Compound, Space group, Functional, Conduction-band DOS effective mass from HSE06 [m_0]
ordered Sc0.5In0.5N, Pmc21, "HSE06 with spin-orbit coupling where it matters, at 300 K", 0.35
spinel ZnIn2O4, Fd-3m, "HSE06 with spin-orbit coupling where it matters, at 300 K", 0.24
La2GaN3, C2/c, "HSE06 with spin-orbit coupling where it matters, at 300 K", 1.10
CaGa2Sb2O7, R32, "HSE06 with spin-orbit coupling where it matters, at 300 K", 3.40